[TM] monoclinic Cl5Cs4I7Pb4 in Pm (remark: doubtful: it includes the strain energy of another functional's geometry): E_mix (ref. CsPbI3 and CsPbCl3, both Pnma) = 33.22 meV atom⁻¹